Simulation summary

When a (110) slab of NpCl4 (No. 141) (11.6 Å thick layer) is calculated with GGA-PBEsol, the total magnetic moment per atom is 0.60 μB/atom. We ran GGA-PBEsol on the (010) surface of Mn2B (Fddd) (5.3 Å film) (remark: doubtful) and found that its total magnetic moment per atom is 0.78 μB/atom.